DFT results

DD-PBE0 predicts that a single added water, H₂O or 2OH, in amorphous In–Zn–O (In:Zn = 2:1 at.) (at a site beside a void where it rests at charge 0 as two hydroxyls, with O bonded to In at 2.26 Å, In at 2.27 Å, In at 2.31 Å, and O bonded to Zn at 1.99 Å, In at 2.18 Å, Zn at 2.25 Å, Fermi level at the conduction band minimum, against water vapour) (remark: a learned potential made the glass; not checked against measurements, and a related check on crystals missed; without dispersion; one site in one model) has a formation energy (charge 0) of -1.63 eV.

r2SCAN gives a near-interface Ga vacancy, Al2SiO5 on (0001) GaN (6.1 Å into the GaN from interface 1, the Ga face, (0001), of GaN against Al2SiO5, at a site bonded to 4 N, Fermi level at the VBM of GaN, against α-Ga) (remark: one site in one model; the defect moves or rebonds away from this site; not converged with the cell's size; not checked against measurements) a formation energy (charge +4) of 7.35 eV and a formation energy (charge +3) of 6.95 eV.

r2SCAN gives interstitial O in amorphous Ga-Zn oxide (Ga:Zn = 1:2) (at a site where it rests at charge 0 as a peroxide ion, with O bonded to Ga at 1.94 Å, Ga at 1.94 Å, and O bonded to Zn at 2.05 Å, Zn at 2.06 Å, Fermi level at the conduction band minimum, against ½O2) (remark: a learned potential made the glass; not checked against measurements, and a related check on crystals missed; a single hole may be bound too weakly; one site in one model) a formation energy (charge -1) of -0.74 eV.

RPBE//rev-vdW-DF2 gives adsorbed CH2OH on Ir(111) with preadsorbed CH2CHCH2 at 2.9 per nm² (1.03 nm² cell) (remark: the same calculation in rev-vdW-DF2 missed its lab check on clean surfaces) a formation energy (against CH4(g), H2O(g) and H2(g)) of 2.31 eV and a change in adsorption energy from the clean surface (positive if weaker) of 0.70 eV.

HSE06 predicts that an As vacancy near the interface of Al2O3 on In-terminated InAs(001) (2.0 Å into the InAs from interface 1, the upper cation-terminated (001) face of InAs against Al2O3, at a site bonded to 4 In, Fermi level at the VBM of InAs, against grey As) (remark: one site in one model; includes a wider rearrangement of the stack; the defect moves or rebonds away from this site; not converged with the cell's size; not checked against measurements) has a formation energy (charge +3) of 0.34 eV and a formation energy (charge +2) of 0.73 eV.

HISS gives Cl on O's site in amorphous In-Ga oxide (In:Ga = 3:1) (at an O site originally bonded to In at 2.15 Å, In at 2.16 Å, In at 2.17 Å, In at 2.21 Å, Fermi level at the conduction band minimum, against ½Cl2 and ½O2) (remark: a learned potential made the glass; not checked against measurements; one site in one model; includes a lasting rearrangement of the glass) a formation energy (charge +1) of 2.25 eV.

HISS gives the W_Hf substitutional defect near the interface of amorphous HfO2 on 1L WSe2 (2.7 Å into the amorphous HfO2 from interface 1, at a site bonded to 7 O, Fermi level at the VBM of monolayer WSe2, against bcc W and hcp Hf) (remark: one site in one model; includes a wider rearrangement of the stack; not converged with the cell's size; a hybrid's energy for a metal is a doubtful reference; not checked against measurements) a formation energy (charge -1) of 8.78 eV.

rev-vdW-DF2 gives atomic H adsorbed on Al/Co-terminated CoAl(110) precovered with 5.5 AlCl per nm² (0.91 nm² cell) (remark: this method missed its lab check on clean surfaces) a formation energy (against H2(g)) of -0.69 eV and a change in adsorption energy from the clean surface (positive if weaker) of 0.05 eV.

RPBE//rev-vdW-DF2 predicts that SiHI2 adsorbed on Si-terminated C54-TiSi2(111) precovered with 3.9 (Cp) per nm² (1.82 nm² cell) (remark: the same calculation in rev-vdW-DF2 missed its lab check on clean surfaces; the layer rearranges into a higher form than its reference, and a lower one may exist; an adsorbed state may be short-lived; the layer has a lower arrangement that the search missed) has a formation energy (against HI(g), SiH4(g) and H2(g)) of 0.26 eV.

optB88-vdW//rev-vdW-DF2 predicts that Mo(CH3NCH2)(N(CH3)2) adsorbed on Mo/Si-terminated tetragonal MoSi2(110) (remark: the same calculation in rev-vdW-DF2 missed its lab check) has a formation energy (against Mo(s), CH4(g), NH3(g) and H2(g)) of 2.57 eV.

rev-vdW-DF2 predicts that Al(CH3) adsorbed on Al/Cu-terminated η2-CuAl(001) (axes b < c < a) (remark: this method missed its lab check) has a formation energy (against Al(s), CH4(g) and H2(g)) of 0.30 eV.

HSE06+D3(BJ) gives an O vacancy near the interface of amorphous SiO2 on monolayer MoS2 (5.1 Å into the amorphous SiO2 from interface 1, at a site bonded to 2 Si, Fermi level at the VBM of monolayer MoS2, against O2 molecules) (remark: one site in one model; not checked against measurements) a formation energy (charge +1) of 5.66 eV and a formation energy (charge 0) of 5.13 eV.

r2SCAN predicts that W on Si's site near the interface of Si4O5N2 on Si(001) (1.4 Å into the amorphous Si4O5N2 from interface 2, at a site bonded to 1 N + 3 O, Fermi level at the VBM of Si, against bcc W and Si) (remark: one site in one model; includes a wider rearrangement of the stack; its rebonding leaves an atom further out short of a bond; not checked against measurements) has a formation energy (charge -1) of 5.51 eV and a formation energy (charge -2) of 6.67 eV.

rev-vdW-DF2 gives atomic H adsorbed on Ni-terminated δ-Ni2Si(100) (axes b < a < c) precovered with 7.6 H per nm² (1.05 nm² cell) (remark: this method missed its lab check on clean surfaces) a formation energy (against H2(g)) of -0.14 eV and a change in adsorption energy from the clean surface (positive if weaker) of 0.13 eV.

HISS predicts that a polar-face SiO2/4H-SiC structure with one Si atom near the interface replaced by Al (1.4 Å into the 4H-SiC from interface 2, the C face, (000-1), of 4H-SiC against SiO2, at a site bonded to 4 C, Fermi level at the VBM of 4H-SiC, against fcc Al and Si) (remark: one site in one model; a hybrid's energy for a metal is a doubtful reference; not checked against measurements) has a formation energy (charge 0) of 1.84 eV and a formation energy (charge -1) of 2.94 eV.

r2SCAN+rVV10//rev-vdW-DF2 predicts that Rh(CO)2 adsorbed on Al/Rh-terminated RhAl(110) precovered with 11.9 Al per nm² (1.01 nm² cell) (remark: the same calculation in rev-vdW-DF2 missed its lab check on clean surfaces) has a formation energy (against Rh(s), CH4(g), H2O(g) and H2(g)) of 2.52 eV and a change in adsorption energy from the clean surface (positive if weaker) of -0.07 eV.